Calculated properties

compound; functional; remark; energy change on moving the defect from bulk CuAl2 to the boundary (negative if energetically favourable) [eV]
diffusion of the Al self-interstitial along the Σ5 (310)[001] symmetric tilt grain boundary in θ-CuAl2; RPBE; "not checked against measurements; the defect's lowest form includes an antisite, and might come apart"; -0.87